Calculated properties

Calculations on Y5Mn2Bi (space group I4/mcm) with r2SCAN meta-GGA yield a total magnetic moment per atom of 0.00 μB/atom.
With r2SCAN meta-GGA, we obtain for La$_{4}$Sr (space group I4/mmm, no. 139) a total magnetic moment per atom of 0.00 μB/atom.